Computed values

According to r2SCAN, of the electrons alone, Cl₄ILi in C2/c has a birefringence of 0.410 and a refractive index of 1.931. At the r2SCAN, of the electrons alone, at long wavelengths level, AgTe in P21/c shows a birefringence of 0.721 and a refractive index of 3.840.